Computed values

| compound | symmetry | case | method | result |
|---|---|---|---|---|
| C2Mo2N4NbTa3 | #6 | - | r²SCAN | bulk modulus B0 315 GPa |
| As2SeY3 | #71 | start: r²SCAN | G₀W₀@r2SCAN | hot-electron lifetime at 2 eV (G0W0) 6.3 fs; hot-electron inelastic mean free path at 2 eV calculated with G0W0 4.2 nm; τh at 2 eV (G₀W₀) 17.7 fs; G0W0 hole inelastic mean free path at 2 eV 7.1 nm; hot-electron inelastic mean free path at 5 eV calculated with G0W0 1.0 nm |
| CaO12Ta2Ti2Zn2 | #148 | - | HSE06, of the electrons alone, at long wavelengths | double refraction 0.269; index of refraction 2.039 |
| As2HfZr | #166 | spin-orbit: if heavy | Ziman's formula (on r2SCAN's electron-phonon coupling, with PBEsol's spin-orbit correction) | (1/ρ)(dρ/dT) of the phonon-limited resistivity at 300 K in r2SCAN with any SOC correction 0.344 % per K |